DFT results

amorphous zirconium silicon lanthanum titanium oxide (Zr0.33Si0.31La0.25Ti0.11O1.875) by r2SCAN (remark: a learned potential made the glass) => ε_s 17.1
amorphous aluminum hafnium titanium oxide (Al0.7Hf0.19Ti0.11O1.65) by r2SCAN (remark: a learned potential made the glass) => ε_s 12.1
a-IGTO (In:Sn:Ga = 75:15:10) by r2SCAN (remark: a learned potential made the glass) => ε_s 16.4
amorphous hafnium tantalum oxide (Hf0.64Ta0.36O2.18) by r2SCAN (remark: a learned potential made the glass) => ε_s 19.7